At the DFT (PBEsol) level, InAs under +1.25% strain shows an energy relative to the phase-separated binaries of 0.0 meV/atom.
According to DFT (PBEsol), a cubic (3C) Al3InN4 layer with a thickness of 20 µm and a doping density of 2 × 10¹⁵ cm⁻³ has an energy relative to the phase-separated binaries of 68.5 meV/atom.
According to DFT (PBEsol), 1.13 µm of Ga2AsP, doped to 1e15 cm⁻³ has an energy relative to the phase-separated binaries of 8.4 meV/atom.
According to DFT (PBEsol), 8 µm of 2H-GaN, doped to 3e16 cm⁻³ has an energy relative to the phase-separated binaries of 0.0 meV/atom.
At the DFT (PBEsol) level, a 10 um, 1E16/cm3 doped 3C-AlN drift region shows an energy relative to the phase-separated binaries of 22.7 meV/atom.
According to DFT (PBEsol), 1.7 µm of In4AsP3, doped to 1e15 cm⁻³ has an energy relative to the phase-separated binaries of 4.5 meV/atom.
At the DFT (PBEsol) level, a 20-micrometer layer of the 2H polytype of AlGa3N4 with 2.4 × 10¹⁶ dopant atoms/cm³ shows an energy relative to the phase-separated binaries of 4.1 meV/atom.
According to DFT (PBEsol), a 0.92 µm Ga4As3P film with a doping density of 1 × 10^15 cm^-3 has an energy relative to the phase-separated binaries of 6.2 meV/atom.
At the DFT (PBEsol) level, GaInAs2 under +2% strain shows an energy relative to the phase-separated binaries of 20.0 meV/atom.
At the DFT (PBEsol) level, a 0.5 µm thick InP layer with a doping concentration of 1 × 10¹⁶ cm⁻³ shows an energy relative to the phase-separated binaries of 0.0 meV/atom.
At the DFT (PBEsol) level, a 6 um, 1E16/cm3 doped 3C-BP drift region shows an energy relative to the phase-separated binaries of 0.0 meV/atom.
At the DFT (PBEsol) level, a cubic (3C) SiC layer with a thickness of 10 µm and a doping density of 3.5 × 10¹⁵ cm⁻³ shows an energy relative to the phase-separated binaries of 0.0 meV/atom.
At the DFT (PBEsol) level, GaIn3As4 under −1.3% strain shows an energy relative to the phase-separated binaries of 13.2 meV/atom.
At the DFT (PBEsol) level, a 1.6 µm (GeSi)(Si) film with a doping density of 2 × 10^15 cm^-3 shows an energy relative to the phase-separated binaries of 7.9 meV/atom.
At the DFT (PBEsol) level, a cubic (3C) BP layer with a thickness of 10 µm and a doping density of 3.5 × 10¹⁵ cm⁻³ shows an energy relative to the phase-separated binaries of 0.0 meV/atom.
At the DFT (PBEsol) level, a 20 µm thick 3C-C layer with a doping concentration of 5 × 10¹⁵ cm⁻³ shows an energy relative to the phase-separated binaries of 0.0 meV/atom.
According to DFT (PBEsol), a cubic (3C) BN layer with a thickness of 14 µm and a doping density of 2 × 10¹⁵ cm⁻³ has an energy relative to the phase-separated binaries of 0.0 meV/atom.
At the DFT (PBEsol) level, a 0.65 µm Ga4As3Sb film with a doping density of 1 × 10^15 cm^-3 shows an energy relative to the phase-separated binaries of 25.4 meV/atom.
At the DFT (PBEsol) level, a 1 µm Al2AsP film with a doping density of 1 × 10^15 cm^-3 shows an energy relative to the phase-separated binaries of 6.9 meV/atom.
According to DFT (PBEsol), a 0.66 µm Ga3InP4 film with a doping density of 1 × 10^15 cm^-3 has an energy relative to the phase-separated binaries of 21.0 meV/atom.
According to DFT (PBEsol), a 2.6-micrometer layer of the 2H polytype of Al2GaInN4 with 1 × 10¹⁶ dopant atoms/cm³ has an energy relative to the phase-separated binaries of 67.5 meV/atom.
At the DFT (PBEsol) level, a 1.22 µm AlGaAs2 film with a doping density of 1 × 10^15 cm^-3 shows an energy relative to the phase-separated binaries of 4.4 meV/atom.
According to DFT (PBEsol), the calculated AlInAsSb structure has an energy relative to the phase-separated binaries of 86.3 meV/atom.
At the DFT (PBEsol) level, a 10-micrometer layer of the 2H polytype of AlN with 1 × 10¹⁶ dopant atoms/cm³ shows an energy relative to the phase-separated binaries of 0.0 meV/atom.